formula & method & remark & thermochemical threshold at 0 K [eV] \\
\hline
gas-phase dissociative ionization e⁻ + SnH(NMe2)2 → SnH(NMe2) + NMe2⁺ + 2 e⁻ & PBE0-D3(BJ)//ωB97X-D3(BJ) & not checked against measurements; a ground state's spin is unsure; the ion is taken intact, though it has a lower isomer & 9.67 \\